DFT results

Formula	System	Method	Remark	Energy of molecular adsorption, with negative values meaning bound [eV]
bare TiN(100) surface	bis(cyclopentadienyl)dihydridomolybdenum adsorbed on a full inhibitor layer of acetylacetone (enol) (bound by Hacac → C5H7O2* + ½ H2; 3.4 per nm²), less one molecule per cell,, slab cell with a surface area of 1.78 nm²	optB88-vdW//r2SCAN+rVV10	not checked against measurements	-0.65